First-principles data

Compound & Symmetry & Case & Functional & Hole effective mass (harmonic mean over directions) [m_0] \\
\hline
B$_2$PSb & #115 & under an applied pressure of 4 GPa & LDA & 0.245 \\